otherwise clean Si(001)-2x1 strained in plane by −3.0%, reaction SiH3* → SiH2* + H* (decomposition of an adsorbed fragment; the group's H moves to a surface Si atom that is three or more bonds from its site, and its Si atom bonds to a surface Si atom that is two bonds from its site) at the two atoms of one dimer (Si-SiH3 and Si-H), periodic surface cell, 2.22 nm²
functional: RPBE//r2SCAN+rVV10
remark: r2SCAN+rVV10 missed its lab check on barriers; a state with two lone dangling bonds may have a lower, spin-polarized form
activation energy E_a: 1.33 eV
barrier for the reverse reaction: 1.53 eV